Calculated properties

gaseous ZrF(NMe2)2⁺, singlet, cation of: bis(dimethylamido)fluorozirconium / ωB97X-D3(BJ) / distance between the zirconium and fluorine atoms: 1.898 angstrom / Zr(center)–N(ligand) distance: 1.964 angstrom / θ(F–Zr–N): 117 degrees / N–Zr–N angle: 118 degrees